Computed values

Q: What does PBE give for ordered Ta0.5Nb0.5As0.5P0.5 [Pmm2] (-1.6% uniaxial strain along [010]) (remark: doubtful)?
A: The density of states within about 0.2 eV of the Fermi level is 0.140 states/eV per atom.

Q: What does MS2 give for N3Ta2W [P3] (remark: doubtful: it includes the strain energy of another functional's geometry)?
A: The energy of formation is -0.80 eV/atom.

Q: What does r2SCAN give for Al2PAs [R3m]?
A: The volume is 21.7 Å³/atom.

Task: estimate the PBEsol result for ZrPd3Si3Ge [Pm].
Answer: density of states within about 0.2 eV of the Fermi level 0.381 states/eV per atom

Task: estimate the PBEsol result for O7Pb3Sn2 [I4/mmm].
Answer: hole mass (harmonic mean over directions) 0.938 m_e

Task: estimate the PBEsol result for LiMgIn2 [F-43m] (at 3 GPa).
Answer: density of states within about 0.2 eV of the Fermi level 0.471 states/eV per atom and mean Fermi velocity 9.111 10⁵ m/s

Q: What does PET-OMat-S (machine-learned potential) give for ordered In0.5Ga0.5As0.25Sb0.75 [Pmm2] (remark: without LO-TO splitting)?
A: The top optical phonon is 210 cm-1.

Task: estimate the PBE result for CaMnO2 [R-3m] (remark: not the ground state).
Answer: largest spin moment on one atom 4.450 μB

Q: What does HSE06@PBE give for vacancy-ordered double perovskite Br6Rb2Sn [Fm-3m] (-0.5% biaxial strain in the (110) plane)?
A: The calculated smallest direct gap is 2.295 eV.

Q: What does PET-OMAD-S (machine-learned potential) give for rock-salt CHf?
A: The volume is 12.2 Å³/atom.

Q: What does PBE0 give for BeS4Zn3 [R3m]?
A: The calculated smallest direct gap is 4.597 eV.

Task: estimate the PBE result for Br2Cu [P2_1/c].
Answer: energy of formation -0.32 eV/atom
Experiment gives Br2Cu (C2/m) a formation enthalpy of -33.8 kcal/mol (298 K).

Q: What does PBEsol give for Ti2IrCo2Al [Amm2] (-0.75% biaxial strain in the (100) plane)?
A: The density of states within about 0.2 eV of the Fermi level is 0.750 states/eV per atom, the energy relative to the unstrained cell is 1.304 meV/atom and the mean in-plane stress, positive in tension is -1.809 GPa.

Q: What does PBE give for Ca3CoK3Sb4 [P6_3mc]?
A: The largest spin moment on one atom is 1.280 μB.

Q: What does PBEsol give for ordered Sn0.125Si0.875C [P3m1]?
A: The mean electron mass is 0.37 m_e.

Q: What does GW (G₀W₀@PBE) give for S3SbTl3 [R3m]?
A: The calculated smallest direct gap is 1.753 eV.